We ran r2SCAN meta-GGA on W substituting for Mo (site 2 of 2) in MoAs [P63/mmc] (1 in 16) and found that its unit cell dimension a is 3.348 Å, its unit-cell edge length c is 13.32 Å, its ⟨dNN⟩ (dopant site, 6-fold coordination) is 2.557 Å and its relative change in volume per atom is -0.024 %.

We ran r2SCAN+D3(BJ) on Te substituting for Br (site 3 of 3) in NbBr4 [C2/m] (4.17% Te) and found that its unit cell dimension a is 12.46 Å, its unit-cell edge length b is 7.266 Å, its unit-cell edge length c is 8.689 Å, its ⟨dNN⟩ (dopant site, 2-fold coordination) is 2.696 Å and its relative change in volume per atom is 1.870 %.

We ran GGA-PBE on the point defect Mn_Tc in Tc [Fm-3m, no. 225] (site fraction 1/27) and found that its unit cell dimension a is 3.861 Å, its ⟨dNN⟩ (dopant site, 12-fold coordination) is 2.720 Å and its relative change in volume per atom is -0.566 %.

We ran GGA-PBE on CoNiSi4 [C2/m, no. 12] and found that its unit cell dimension a is 6.588 Å, its unit-cell edge length b is 3.803 Å and its unit-cell edge length c is 12.66 Å.

We ran GGA-PBE on In5Ga3N8 [P-4] and found that its unit cell dimension a is 4.872 Å and its unit-cell edge length c is 9.659 Å.

When ordered Sn0.2Ge0.8 [C2/m, no. 12] is calculated with GGA-PBE, the unit cell dimension a is 13.92 Å, the unit-cell edge length b is 4.203 Å, the unit-cell edge length c is 10.28 Å, the density is 5.182 g/cm3, the average nearest-neighbor distance is 2.533 Å and the lattice angle β of the conventional cell is 119.2 degrees.

We ran r2SCAN+D3(BJ) on TiSnS2Se2 [P3m1] and found that its unit cell dimension a is 3.626 Å and its unit-cell edge length c is 12.02 Å.

When Se substituting for N (site 4 of 6) in InAl2N3 [P3m1] (1 in 18) is calculated with GGA-PBEsol, the unit cell dimension a is 3.274 Å, the unit-cell edge length c is 16.15 Å, the ⟨dNN⟩ (dopant site, 4-fold coordination) is 2.467 Å and the relative change in volume per atom is 3.584 %.

We ran PBE+D3(BJ) on N substituting for S in TiMoS2Se2 [P-6m2] (1 in 8) and found that its unit cell dimension a is 3.281 Å, its unit-cell edge length c is 11.94 Å, its ⟨dNN⟩ (dopant site, 3-fold coordination) is 1.961 Å and its relative change in volume per atom is -1.639 %.

When TiGeSi [Fdd2] is calculated with r2SCAN meta-GGA, the unit cell dimension a is 4.904 Å, the unit-cell edge length b is 8.642 Å and the unit-cell edge length c is 8.429 Å.

We ran GGA-PBEsol on Co2InSb [P2_1, no. 4] and found that its unit cell dimension a is 4.936 Å, its unit-cell edge length b is 4.923 Å, its unit-cell edge length c is 4.982 Å, its density is 9.737 g/cm3, its average nearest-neighbor distance is 2.524 Å and its lattice angle β of the conventional cell is 93.22 degrees.

We ran DFT-LDA on TiW [Cmmm, no. 65] and found that its unit cell dimension a is 3.117 Å, its unit-cell edge length b is 4.509 Å and its unit-cell edge length c is 4.348 Å.